DFT results

Task: estimate the r2SCAN result for Cr1 Cu1 Se4 Zr1 (Imma).
Answer: net magnetization 0.0 μB/atom

Q: What does r2SCAN give for the (010) surface of BeAl2SiN4 (Pc)?
A: The surface energy γ is 1.9 J m-2.

Task: estimate the r2SCAN result for the Ca7 Ge3 N2 (100) surface (Cmmm).
Answer: surface energy γ 0.6 J m-2

Task: estimate the AFQMC on cohesion (against r²SCAN) result for Br2 Ca3 Si1 (Immm).
Answer: AFQMC correction to E_coh -0.11 eV/atom

Task: estimate the r2SCAN result for Al5 Fe1 Ir4 (P4/mmm).
Answer: net magnetization 0.0 μB/atom

Task: estimate the HSE06 result for K6Na2MnW6O24·12H2O (R-3m).
Answer: B (HSE06) 33 GPa, shear modulus (HSE06) 12 GPa and HSE06 Young's modulus 32 GPa

Task: estimate the the filling of voids (a learned potential's choice of filling) result for Pd (Fm-3m) (element: N).
Answer: moles of N atoms taken up per mole of host formula units 1

Q: What does r²SCAN+rVV10 give for the (10-2) surface of Rb3BS3 (P21/c)?
A: The IP is 3.6 eV.